Relaxed structures from a DFT study of Si on Al's site at the As core of the 90° Shockley partial in AlAs (F-43m)

They can include metastable forms and reference structures, such as a clean host or a free molecule. Learned potentials proposed many of the starting structures, and made any amorphous part.

The defect in the dipole's cell (Al287As288Si, net moment 1 μB), relaxed in r2SCAN:
576
Lattice="19.6482 -19.728 0.0167 22.0094 19.728 -0.0284 0 0 16.0645" pbc="T T T"
As 20.444 -16.858 0.032
Al 22.74 -16.027 0.03
As 15.68 -13.568 0.028
As 22.632 -13.568 0.017
Al 18.004 -12.742 0.025
As 10.994 -10.296 0.038
As 17.976 -10.276 0.015
Al 20.299 -9.455 0.008
Al 13.324 -9.449 0.013
As 20.336 -6.992 0.002
Al 29.5 -6.256 0.002
Al 15.714 -6.163 0.003
Al 8.621 -6.132 0.025
As 8.537 -3.665 0.028
As 36.216 -3.713 0.048
Al 3.817 -2.867 0.028
As 38.178 -0.419 0.016
Al 1.107 0.414 0.043
As 35.467 2.818 0.025
As 7.642 2.886 -0.006
Al 37.783 3.694 0.012
As 30.657 6.097 0.032
As 16.74 6.196 -0.005
As 23.637 6.172 -0.01
Al 33.001 6.931 0.029
Al 19.043 7.008 -0.01
Al 25.972 6.982 -0.003
As 26.004 9.45 0
As 19.059 9.461 -0.001
Al 14.455 10.243 0.014
Al 21.362 10.289 -0.004
Al 28.333 10.273 0.014
As 21.318 12.75 0.001
As 28.308 12.744 0.004
Al 16.686 13.559 0.015
Al 23.628 13.567 -0.001
As 23.514 16.027 -0.003
Al 18.842 16.856 0.008
Al 31.799 -2.997 0.122
As 3.452 -0.42 0.096
Al 35.805 0.349 0.097
Al 8.001 0.427 0.066
Al 30.651 3.607 0.067
As 14.416 12.684 0.052
Al 14.072 0.634 0.158
As 32.203 -0.675 0.416
Al 11.528 0.64 1.539
As 12.252 -3.606 1.877
As 28.796 -0.483 1.939
Al 24.379 0.42 1.914
As 10.967 2.979 1.938
As 16.992 -16.842 2.034
Al 19.302 -16.017 2.038
As 19.179 -13.56 2.03
As 26.07 -13.522 1.995
Al 14.477 -12.787 2.039
Al 21.488 -12.739 2.024
As 14.475 -10.299 2.027
As 21.449 -10.28 2.015
As 28.34 -10.272 1.99
Al 16.81 -9.461 2.025
Al 23.755 -9.451 2.01
Al 30.656 -9.509 1.999
Al 9.83 -9.424 2.043
As 30.645 -7.081 1.996
As 16.853 -6.987 2.023
As 23.779 -6.996 2.003
As 9.839 -6.926 2.033
Al 19.192 -6.167 2.012
Al 26.088 -6.189 1.994
Al 12.188 -6.095 1.965
As 5.041 -3.672 2.041
As 19.327 -3.702 2.011
As 26.176 -3.731 1.985
Al 14.68 -2.852 1.981
Al 21.669 -2.863 1.991
Al 28.483 -2.938 1.979
As 22.016 -0.411 1.972
Al 17.502 0.423 2.001
Al 39.325 0.435 1.993
As 4.239 2.868 2.017
As 17.752 2.876 1.996
As 24.696 2.872 1.975
Al 34.209 3.494 2.042
Al 20.067 3.712 1.992
Al 27.071 3.664 1.98
Al 6.495 3.762 1.98
Al 13.243 3.821 2
As 34.164 6.021 2.036
As 27.144 6.139 1.998
As 13.297 6.246 2
As 20.172 6.171 1.998
Al 29.493 6.944 2.041
Al 8.715 7.021 1.959
Al 15.607 7.005 2.007
Al 22.487 7.003 1.998
As 15.61 9.446 2.017
As 29.515 9.434 2.022
As 22.52 9.465 2.004
Al 17.904 10.276 2.005
Al 24.84 10.289 2.006
As 17.859 12.729 2.006
As 24.813 12.755 2.008
Al 20.149 13.565 2.01
Al 27.135 13.589 2.013
As 20.03 16.025 2.005
Al 22.322 16.85 2.003
As 21.998 19.305 2.019
Al 32.926 -6.241 2.09
Al 7.366 -2.797 2.069
Al 35.09 -2.821 2.064
As 15.181 -0.424 2.053
Al 4.667 0.425 2.068
As 31.775 2.729 2.109
As 32.868 -3.809 2.163
As 34.659 -0.388 2.167
As 7.062 -0.342 2.185
Al 31.106 0.324 2.281
As 11.815 -0.419 3.75
Al 11.184 -2.804 3.944
Al 27.687 0.404 3.888
As 20.454 -16.85 4.049
Al 22.753 -16.024 4.045
As 15.689 -13.578 4.043
As 22.637 -13.568 4.031
Al 18.013 -12.746 4.037
Al 24.932 -12.738 4.021
As 10.994 -10.298 4.044
As 17.981 -10.283 4.029
As 24.887 -10.289 4.014
Al 20.302 -9.458 4.023
Al 27.19 -9.488 4.001
Al 13.316 -9.422 4.025
As 27.185 -7.052 4.001
As 20.339 -6.997 4.016
As 13.337 -6.928 4.004
Al 29.5 -6.328 4
Al 22.655 -6.164 4.008
Al 15.693 -6.133 4.026
Al 8.682 -6.029 4.045
As 29.491 -3.914 3.973
As 15.794 -3.658 4.031
As 22.776 -3.705 4
As 36.276 -3.742 4.013
Al 3.799 -2.875 4.04
Al 18.179 -2.859 4.012
Al 25.096 -2.881 3.99
As 3.468 -0.42 4.032
As 18.534 -0.41 4.048
As 25.381 -0.426 3.969
Al 1.145 0.426 4.025
Al 20.893 0.425 3.997
Si 35.984 0.364 3.956
As 28.214 2.83 4.013
As 14.331 2.879 3.978
As 21.2 2.878 3.995
As 7.566 3.014 4.014
Al 16.632 3.704 4.006
Al 23.538 3.709 3.984
Al 37.849 3.69 4.026
Al 9.856 3.804 3.991
As 9.861 6.242 3.962
As 16.724 6.159 4.011
As 23.646 6.175 3.999
Al 32.997 6.932 4.024
Al 12.158 7.032 4.008
Al 19.028 6.988 4.007
Al 25.98 6.995 4
As 19.051 9.445 4.009
As 12.154 9.464 4.006
As 26.022 9.469 4.01
Al 14.464 10.238 4.028
Al 21.355 10.278 4.012
Al 28.355 10.308 4.021
As 21.314 12.738 4.013
As 28.359 12.798 4.016
Al 16.718 13.532 4.019
Al 23.622 13.559 4.014
As 23.504 16.018 4.01
Al 18.881 16.851 4.022
As 8.709 -3.507 4.052
As 38.285 -0.381 4.069
Al 14.093 0.419 4.074
As 35.543 2.769 4.052
Al 30.638 3.588 4.099
As 30.654 6.082 4.067
As 14.444 12.674 4.053
Al 31.714 -3.037 4.183
Al 8.045 0.616 4.292
As 31.233 -0.618 4.677
Al 10.355 0.614 5.418
As 28.922 -0.611 5.739
As 34.938 -0.441 5.924
As 26.068 -13.521 6.044
Al 14.521 -12.735 6.048
Al 21.491 -12.738 6.042
As 14.494 -10.263 6.03
As 21.449 -10.28 6.033
As 28.344 -10.267 6.011
Al 23.755 -9.452 6.02
Al 30.653 -9.486 6.031
Al 9.83 -9.423 6.047
Al 16.826 -9.446 6.033
As 30.65 -7.05 6.03
As 16.864 -6.981 6.022
As 23.777 -6.999 6.017
As 9.841 -6.926 6.048
Al 19.199 -6.163 6.021
Al 26.088 -6.205 6.01
Al 12.187 -6.08 6.031
As 26.166 -3.754 6.001
As 5.009 -3.707 6.041
As 19.329 -3.703 6.011
As 12.247 -3.587 6.034
Al 28.481 -3.024 5.968
Al 21.667 -2.864 6.006
Al 35.162 -2.938 6.017
Al 7.32 -2.818 6.048
As 22.002 -0.413 6.002
Al 24.324 0.442 5.979
As 4.223 2.874 6.046
As 10.989 2.941 5.953
As 17.748 2.87 6.013
As 24.674 2.89 6.001
Al 13.271 3.746 5.995
Al 20.064 3.704 6.004
Al 27.035 3.703 5.991
Al 6.49 3.759 6.048
As 34.213 6.131 6.029
As 13.295 6.192 5.998
As 20.172 6.166 6.012
As 27.131 6.167 6.016
Al 8.717 7.019 5.984
Al 15.597 6.991 6.02
Al 22.487 6.994 6.008
Al 29.48 6.968 6.047
As 15.609 9.436 6.033
As 22.517 9.456 6.017
As 29.511 9.451 6.033
Al 17.908 10.259 6.019
Al 24.836 10.274 6.019
As 17.873 12.71 6.019
As 24.8 12.737 6.021
Al 20.161 13.558 6.024
Al 27.12 13.564 6.02
As 20.051 16.02 6.024
Al 22.344 16.853 6.028
As 22.09 19.317 6.035
As 17 -16.836 6.082
Al 19.312 -16.014 6.066
As 19.181 -13.557 6.05
Al 32.953 -6.27 6.079
As 32.926 -3.828 6.133
Al 14.659 -2.803 6.062
As 6.758 -0.416 6.12
Al 4.485 0.413 6.087
Al 17.378 0.424 6.065
Al 39.42 0.454 6.069
As 31.966 2.823 6.131
Al 34.31 3.658 6.069
As 14.997 -0.355 6.192
Al 32.648 0.446 6.361
As 10.219 -0.415 7.697
Al 27.925 0.417 7.846
Al 10.834 -2.798 7.947
As 25.534 -0.412 7.92
Al 24.927 -12.695 8.038
As 17.982 -10.268 8.047
As 24.901 -10.247 8.031
Al 13.325 -9.441 8.041
Al 20.304 -9.449 8.04
Al 27.211 -9.447 8.018
As 13.366 -6.965 8.016
As 20.339 -6.985 8.033
As 27.231 -6.996 8.019
Al 15.714 -6.156 8.033
Al 22.659 -6.157 8.024
Al 29.543 -6.21 8.031
As 36.284 -3.78 8.029
As 15.846 -3.697 8.025
As 22.786 -3.693 8.014
As 29.611 -3.746 8.013
Al 18.206 -2.87 8.025
Al 25.111 -2.86 7.997
As 18.578 -0.427 8.015
As 38.307 -0.431 8.046
Al 20.894 0.431 8.001
Al 36.006 0.406 7.954
As 7.633 2.876 8.024
As 21.195 2.883 8.016
As 28.245 2.858 7.974
As 14.413 3.018 8.015
Al 23.528 3.718 8.01
Al 9.882 3.775 7.963
Al 16.695 3.77 8.023
As 9.858 6.216 7.982
As 16.757 6.21 8.027
As 23.635 6.177 8.023
Al 32.997 6.949 8.038
Al 12.162 6.995 8.006
Al 19.054 7.018 8.024
Al 25.968 6.987 8.028
As 12.158 9.431 8.009
As 19.065 9.469 8.032
As 25.999 9.451 8.033
Al 14.459 10.232 8.043
Al 21.368 10.288 8.029
Al 28.328 10.27 8.043
As 21.324 12.746 8.035
As 28.299 12.738 8.035
Al 16.722 13.499 8.027
Al 23.634 13.564 8.035
As 23.52 16.022 8.038
Al 18.897 16.83 8.039
As 20.454 -16.853 8.079
Al 22.746 -16.02 8.069
As 15.69 -13.552 8.065
As 22.641 -13.559 8.052
Al 18.016 -12.732 8.06
As 10.993 -10.284 8.059
Al 8.61 -6.139 8.059
As 8.519 -3.68 8.063
Al 3.822 -2.871 8.066
As 3.477 -0.421 8.142
Al 1.151 0.421 8.106
Al 7.931 0.401 8.09
As 35.5 2.834 8.075
Al 30.648 3.622 8.091
Al 37.82 3.717 8.06
As 30.656 6.107 8.053
As 14.432 12.675 8.078
Al 31.933 -3.016 8.201
Al 13.977 0.622 8.282
As 32.51 -0.607 8.668
Al 11.653 0.611 9.39
As 34.768 -0.608 9.813
As 12.259 -3.587 9.896
As 28.816 -0.472 9.902
Al 24.371 0.43 9.945
As 26.07 -13.527 10.029
As 21.453 -10.276 10.047
As 28.337 -10.273 10.022
Al 30.652 -9.518 10.028
Al 23.759 -9.445 10.041
As 30.641 -7.089 10.026
As 23.786 -6.989 10.031
Al 19.192 -6.162 10.043
Al 26.096 -6.181 10.022
Al 12.191 -6.074 9.992
As 19.326 -3.698 10.04
As 26.189 -3.719 10.005
Al 21.666 -2.858 10.02
Al 28.5 -2.933 10.007
Al 14.698 -2.823 10.014
As 22.017 -0.407 10.002
Al 17.547 0.416 10.05
As 10.974 2.935 9.957
As 17.772 2.876 10.03
As 24.694 2.88 10.007
Al 20.075 3.717 10.03
Al 27.067 3.674 10.012
Al 6.493 3.755 10.008
Al 13.237 3.806 9.995
As 27.144 6.146 10.029
As 34.153 6.075 10.046
As 13.3 6.237 10.028
As 20.178 6.177 10.035
Al 8.714 7.018 9.987
Al 15.607 7.001 10.034
Al 22.491 7.005 10.035
As 15.613 9.441 10.048
As 22.52 9.467 10.041
Al 17.906 10.271 10.044
Al 24.841 10.287 10.043
As 24.81 12.752 10.047
Al 20.156 13.553 10.047
Al 27.133 13.584 10.049
Al 22.329 16.849 10.046
As 16.993 -16.842 10.086
Al 19.304 -16.014 10.083
As 19.181 -13.557 10.066
Al 14.48 -12.767 10.071
Al 21.491 -12.735 10.058
As 14.477 -10.284 10.057
Al 16.813 -9.453 10.056
Al 9.831 -9.417 10.071
As 16.855 -6.982 10.053
As 9.843 -6.921 10.062
Al 32.933 -6.306 10.128
As 5.035 -3.679 10.081
Al 35.148 -3.039 10.054
Al 7.36 -2.805 10.107
As 15.277 -0.427 10.081
Al 4.663 0.422 10.126
Al 39.345 0.434 10.073
As 31.764 2.778 10.145
As 4.236 2.866 10.056
Al 34.199 3.576 10.069
Al 29.491 6.955 10.068
As 29.516 9.442 10.05
As 17.862 12.724 10.053
As 20.04 16.01 10.052
As 22.018 19.306 10.064
As 32.89 -3.875 10.24
As 7.041 -0.353 10.236
Al 31.064 0.398 10.373
As 11.802 -0.399 11.701
Al 27.709 0.399 11.895
As 24.883 -10.292 12.046
Al 27.185 -9.494 12.033
As 27.177 -7.057 12.031
As 20.339 -6.996 12.045
As 13.338 -6.921 12.031
Al 29.494 -6.342 12.033
Al 22.655 -6.162 12.037
As 29.48 -3.927 11.997
As 22.777 -3.702 12.025
Al 18.186 -2.857 12.046
Al 25.096 -2.877 12.011
Al 11.198 -2.774 11.963
As 25.396 -0.422 11.984
As 38.121 -0.423 12.004
Al 14.09 0.402 12.035
Al 20.923 0.426 12.044
Al 35.738 0.405 12.006
As 28.213 2.829 12.039
As 14.329 2.87 11.987
As 21.208 2.88 12.034
As 7.571 3.005 12.04
Al 16.627 3.701 12.024
Al 23.543 3.711 12.024
Al 9.861 3.797 11.975
As 9.86 6.236 11.988
As 16.723 6.157 12.041
As 23.651 6.176 12.036
Al 12.156 7.025 12.027
Al 19.026 6.992 12.041
Al 25.985 6.994 12.039
As 12.15 9.456 12.035
As 26.025 9.468 12.046
Al 21.353 10.278 12.05
As 28.363 12.798 12.049
Al 18.865 16.851 12.049
As 20.454 -16.855 12.09
Al 22.752 -16.027 12.082
As 15.68 -13.57 12.074
As 22.634 -13.571 12.066
Al 18.005 -12.744 12.07
Al 24.93 -12.742 12.052
As 10.993 -10.286 12.075
As 17.979 -10.281 12.06
Al 20.301 -9.458 12.054
Al 13.316 -9.414 12.057
Al 15.697 -6.133 12.059
Al 8.688 -6.028 12.075
As 15.802 -3.663 12.061
As 36.258 -3.749 12.106
As 8.72 -3.508 12.081
Al 3.796 -2.876 12.08
As 3.468 -0.421 12.095
As 18.579 -0.413 12.094
Al 1.133 0.418 12.088
As 35.456 2.853 12.057
Al 30.622 3.623 12.147
Al 37.794 3.695 12.051
As 30.647 6.107 12.097
Al 32.992 6.948 12.062
As 19.047 9.45 12.053
Al 14.464 10.217 12.062
Al 28.358 10.309 12.056
As 14.442 12.646 12.1
As 21.31 12.738 12.058
Al 16.709 13.524 12.069
Al 23.619 13.56 12.053
As 23.499 16.019 12.056
Al 31.697 -3.051 12.233
Al 8.057 0.609 12.319
As 31.176 -0.629 12.65
Al 10.392 0.627 13.392
As 28.897 -0.637 13.757
As 28.335 -10.279 14.043
As 23.765 -7.008 14.047
Al 26.075 -6.216 14.041
As 26.14 -3.765 14.024
As 19.335 -3.705 14.044
Al 28.455 -3.054 13.999
Al 21.675 -2.866 14.04
As 22.029 -0.418 14.046
As 34.773 -0.442 14.048
Al 24.356 0.434 14.019
Al 39.26 0.414 14.049
As 17.737 2.871 14.041
As 24.681 2.884 14.037
As 10.979 2.954 13.963
Al 20.061 3.703 14.038
Al 27.043 3.69 14.034
Al 13.255 3.753 13.979
As 13.293 6.195 14.024
As 20.169 6.165 14.046
Al 8.716 7.01 14.008
Al 15.596 6.989 14.048
Al 22.487 6.993 14.044
As 16.958 -16.854 14.092
Al 19.278 -16.031 14.09
As 19.166 -13.57 14.081
As 26.067 -13.527 14.075
Al 14.51 -12.735 14.081
Al 21.478 -12.749 14.073
As 14.491 -10.262 14.062
As 21.44 -10.289 14.064
Al 23.746 -9.461 14.051
Al 30.645 -9.502 14.061
Al 9.834 -9.427 14.088
Al 16.824 -9.448 14.067
As 30.628 -7.073 14.064
As 16.866 -6.983 14.055
As 9.844 -6.928 14.081
Al 32.928 -6.29 14.112
Al 19.201 -6.165 14.054
Al 12.19 -6.085 14.06
As 5.017 -3.705 14.075
As 12.25 -3.592 14.054
Al 35.076 -2.898 14.096
Al 7.332 -2.825 14.073
Al 14.66 -2.829 14.089
Al 4.514 0.413 14.135
Al 17.398 0.425 14.084
As 31.928 2.836 14.148
As 4.233 2.871 14.079
Al 34.265 3.675 14.095
Al 6.498 3.756 14.071
As 34.198 6.145 14.07
As 27.137 6.158 14.052
Al 29.483 6.97 14.092
As 15.606 9.433 14.073
As 22.517 9.455 14.053
As 29.513 9.452 14.07
Al 17.899 10.273 14.062
Al 24.838 10.275 14.053
As 17.854 12.728 14.08
As 24.803 12.738 14.055
Al 20.144 13.568 14.062
Al 27.125 13.565 14.052
As 20.021 16.029 14.066
Al 22.314 16.859 14.06
As 21.985 19.316 14.054
As 32.874 -3.866 14.174
As 6.806 -0.415 14.179
As 15.001 -0.372 14.17
Al 32.463 0.424 14.406
As 10.363 -0.391 15.732
Al 27.97 0.39 15.911
As 13.365 -6.97 16.049
As 29.524 -3.823 16.043
As 22.787 -3.699 16.05
Al 25.113 -2.866 16.035
Al 10.866 -2.815 15.984
As 25.561 -0.423 15.962
Al 20.895 0.425 16.036
As 28.252 2.84 16.015
As 21.192 2.877 16.047
As 14.354 3.031 16.043
Al 23.53 3.712 16.044
Al 9.883 3.788 15.973
As 9.86 6.223 16.015
Al 12.164 6.999 16.034
As 12.156 9.433 16.043
Al 24.918 -12.708 16.068
As 24.885 -10.264 16.062
Al 27.193 -9.473 16.05
As 27.195 -7.031 16.052
Al 22.656 -6.163 16.059
As 15.847 -3.7 16.06
Al 18.21 -2.878 16.057
As 18.565 -0.43 16.051
Al 16.677 3.754 16.052
